Simulation summary

MgO, nitrogen–boron defect pair (N_O–B_Mg), charge +1, spin 1/2, about Cs symmetry, nucleus: Mg with 5 O at 2.04 to 2.13 Å and 1 N at 2.25 Å, 2.25 Å from the atom with the most spin, mean of 2 alike
functional: HSE06 hybrid DFT
remark: this charge is never the stable one
²⁵Mg nuclear quadrupole coupling constant: 4.28 MHz
ηQ: 0.74
N↑ − N↓ in the atom's Voronoi cell: 0.008 electrons
atomic s spin population ρs (PAW sphere): -0.001 electrons
PAW-sphere p spin population of the atom: 0.001 electrons
d contribution to the site's PAW-sphere spin magnetisation: 0.001 electrons